| crystal | symmetry | functional | formation energy [eV per atom] |
|---|---|---|---|
| Ba<sub>2</sub>ZnSe<sub>3</sub> | Pnma | HSEsol | -1.84 |